Computed values

hexagonal strontium silver gold phosphide (Sr2AgAuP2) (space group P-6m2) by PBEsol (remark: doubtful: it includes the strain energy of another functional's geometry) -> ΔE_f -0.9 eV/atom